Simulation summary

amorphous SiO$_{2}$ with 4.1×10¹⁴ OH/cm², reaction O-H* + RuO4 → O-RuO3(OH)* at a full inhibitor layer of trimethoxy(propyl)silane (bound by Si(nPr)(OMe)3 + H* → SiC5H13O2* + CH4O; 2.8 per nm²), in-plane cell area 1.45 nm² | optB88-vdW//r2SCAN+rVV10 (remark: not checked against measurements; one patch of a glass that a learned potential made; the slab has a lower form) | reaction energy with the products still adsorbed, referenced to the separated reactants: 1.28 eV
a-Si$_{3}$N$_{4}$ with 4.3 NH$_{2}$/nm² and 4.3 NH/nm², reaction [CHO2]* + HfCl4 → Cl* + [CHO2]HfCl3 at a full inhibitor layer of HCOOH (bound by HCOOH + NH2* → CHO2* + NH3; 4.3 per nm²), less one molecule per cell,, in-plane cell area 1.16 nm² | HSE06-D3(BJ)//r2SCAN+rVV10 (remark: not checked against measurements; its edge-sharing tetrahedra may be unusually reactive; one patch of a glass that a learned potential made; the slab has a lower form) | reaction energy with the products still adsorbed, referenced to the separated reactants: -1.00 eV | energy of the separated products relative to the separated reactants: 0.28 eV
RuO$_{2}$(ads) → RuO(ads) + O(ads) on Ru(0001) at a C precoverage of 3.9 nm⁻², slab cell with a surface area of 1.02 nm² | rev-vdW-DF2 (remark: this method puts whole depositions too far uphill; the layer rearranges into a higher form than its reference, and a lower one may exist; the search may have missed a lower arrangement of the layer) | reaction energy at infinite separation of the adsorbed species: -0.08 eV
splitting of surface-bound Mo(NH)Cl$_{4}$ into surface-bound MoNCl$_{4}$ and one hydrogen adatom on the (001) face of beta-Mo$_{2}$N terminated by molybdenum and nitrogen | optB88-vdW//rev-vdW-DF2 (remark: this method puts whole depositions too far uphill) | reaction energy at infinite separation of the adsorbed species: 0.31 eV
MoBr* → Mo* + Br* on Si-terminated tetragonal MoSi$_{2}$(112) with 12.1 preadsorbed O atoms per nm², slab cell with a surface area of 1.24 nm² | r2SCAN+rVV10//rev-vdW-DF2 (remark: this method puts whole depositions too far uphill; the surface itself rearranges; the layer rearranges into a higher form than its reference, and a lower one may exist; an adsorbed atom has sunk below the surface; the layer has a lower arrangement that the search missed; may include a further rebuilding of the surface) | reaction energy at infinite separation of the adsorbed species: -0.06 eV
surface reaction CH$_{2}$C_ads → CHC_ads + H_ads on C54-type TiSi$_{2}$(131) terminated by both Si and Ti atoms (axis convention a < b < c) | optB88-vdW//rev-vdW-DF2 (remark: not checked against measurements) | reaction energy at infinite separation of the adsorbed species: 0.55 eV
amorphous TiO$_{2}$ with 4.1×10¹⁴ OH/cm², reaction O-H* + MoCl5 → O-MoCl4* + HCl at a full inhibitor layer of aniline (bound by aniline + OH* → C6H6N* + H2O; 2.7 per nm²), in-plane cell area 1.46 nm² | r2SCAN+rVV10 (remark: not checked against measurements; one patch of a glass that a learned potential made) | energy of the separated products relative to the separated reactants: -0.30 eV
conversion of surface-bound cyclo[CCCH$_{2}$CH$_{2}$CCHCH$_{2}$CH$_{2}$] to cyclo[CCCH$_{2}$CH$_{2}$CHCCH$_{2}$CH] by O adatoms, with OH* as co-product, on Ir(211) | RPBE//rev-vdW-DF2 (remark: not checked against measurements) | reaction energy at infinite separation of the adsorbed species: 0.12 eV
Al(CH$_{3}$CH(CH$_{2}$)CH$_{3}$)3F* decomposition to Al(CH$_{3}$CH(CH$_{2}$)CH$_{3}$)3* + F* on the Al termination of Al$_{3}$Ti(110) | RPBE//rev-vdW-DF2 (remark: this method puts whole depositions too far uphill) | reaction energy at infinite separation of the adsorbed species: 0.67 eV
HI* → H* + I* on N/Ti-terminated TiN(100) | RPBE//rev-vdW-DF2 (remark: not checked against measurements) | reaction energy at infinite separation of the adsorbed species: -1.29 eV
ligand-dissociation step Mo(cyclo[CCHCHCHCH])* ⟶ Mo* + cyclo[CCHCHCHCH]* at the Mo(110) surface | RPBE//rev-vdW-DF2 (remark: this method puts whole depositions too far uphill) | reaction energy at infinite separation of the adsorbed species: -0.12 eV
reaction Al(CH2CHCH2)(N(CH3)2)2* → Al(CH2CHCH2)(N(CH3)2)* + N(CH3)2* on Al/Ir-terminated IrAl(110) | optB88-vdW//rev-vdW-DF2 (remark: this method puts whole depositions too far uphill) | reaction energy at infinite separation of the adsorbed species: 0.41 eV
the reaction Rh(PF3)2* + AlH3Cl* → RhH(PF3)2* + AlH2Cl* on Al/Rh-terminated RhAl(110) | optB88-vdW//rev-vdW-DF2 (remark: this method puts whole depositions too far uphill) | reaction energy at infinite separation of the adsorbed species: -0.11 eV
reaction (CH$_{3}$)$_{3}$CNH$_{2}$* + O* → CH$_{3}$C(CH$_{2}$)(CH$_{3}$)NH$_{2}$* + OH* on the W(110) surface | RPBE//rev-vdW-DF2 (remark: not checked against measurements) | reaction energy at infinite separation of the adsorbed species: 0.91 eV
dissociation of cyclic CH(SiCl)CHCHCHCH* into (Cp)* + SiCl* on Si-terminated Mo$_{3}$Si(110) | r2SCAN+rVV10//rev-vdW-DF2 (remark: not checked against measurements) | reaction energy at infinite separation of the adsorbed species: 0.12 eV
the reaction NH3* + F* → NH2* + HF* on Ni/Si-terminated NiSi(111) | RPBE//rev-vdW-DF2 (remark: not checked against measurements) | reaction energy at infinite separation of the adsorbed species: 1.52 eV
the reaction SiH2F2* → SiH2F* + F* on Si-terminated TaSi2(10-12) | rev-vdW-DF2 (remark: not checked against measurements) | reaction energy at infinite separation of the adsorbed species: 0.11 eV
reaction CH$_{2}$* + O* → CH* + OH* on the Co(0001) surface | optB88-vdW//rev-vdW-DF2 (remark: not checked against measurements) | reaction energy at infinite separation of the adsorbed species: -0.08 eV
hydroxylated monoclinic HfO2(001), with 7.6 bridging OH per nm², reaction O-H* + WF6 → O-WF5* + HF (first ligand exchange), A$_{cell}$ = 1.06 nm² | rev-vdW-DF2//r2SCAN+rVV10 (remark: not checked against measurements; other bonds change too) | energy of the separated products relative to the separated reactants: -1.38 eV | E(adsorbed products before desorption) − E(separated reactants): -0.43 eV
Si$_{0.5}$Ge$_{0.5}$(100)-(2×1), with one F on each dimer atom, etch step (*Si)2(*SiF)GeF + F2(g) → (*Si)(*SiF)GeF2 + *SiF (F2 breaking the Ge-Si back bond), reactant-state bonds at one Ge centre: r(Ge–F) = 1.74 Å, r(Ge–Si) = 2.40/2.41/2.46 Å, cell area = 1.22 nm² | ωB97M-V//r2SCAN+rVV10 (remark: not checked against measurements; one random arrangement of the alloy) | reaction energy ΔE$_{r}$ from the isolated reactants to the product: -6.49 eV
bare copper(111), reaction HfCpCl3 → HfCl3* + C5H5* (HfCpCl3 = trichloro(cyclopentadienyl)hafnium) at a full inhibitor layer of aniline (bound by aniline → C6H6N* + ½ H2; 5.4 per nm²), less one molecule per cell,, in-plane cell area 1.48 nm² | rev-vdW-DF2//r2SCAN+rVV10 (remark: not checked against measurements) | reaction energy with the products still adsorbed, referenced to the separated reactants: 1.75 eV
otherwise clean Si(001)-2×1 with rebonded SB steps, reaction SiH2Cl* → SiHCl* + H* (decomposition of an adsorbed fragment; the group's H moves to a surface Si atom that is two bonds from its site, and its Si atom bonds to a surface Si atom that is bonded to its site) at two neighbouring rebonded atoms at a step's foot (Si-SiH2Cl and Si-Cl), 4.73 nm² cell | r2SCAN+rVV10 (remark: not checked against measurements; a bare dimer is flat rather than buckled in some state; the steps were kept buckled, though a level form with spins is lower in some methods) | reaction energy (ΔE$_{rxn}$): -0.68 eV | ΔE$_{r}$ (product at best site found): -1.15 eV
dissociation of adsorbed SiClF into adsorbed SiF and Cl on the Co/Si-terminated CoSi(100) surface | optB88-vdW//rev-vdW-DF2 (remark: not checked against measurements) | reaction energy at infinite separation of the adsorbed species: 0.19 eV
hydroxylated monoclinic ZrO$_{2}$(-111) with 4.5 bridging OH/nm², reaction O-H* + ZrCp(NMe2)3 → O-Zr(NMe2)3* + CpH (first ligand exchange), in-plane supercell area 1.33 nm² | r2SCAN+rVV10 (remark: not checked against measurements) | overall reaction energy, from separated reactants to separated products: -2.26 eV | energy of reaction from isolated reactants to adsorbed products, before any product desorbs: -2.95 eV | energy required to desorb the gaseous product: 0.69 eV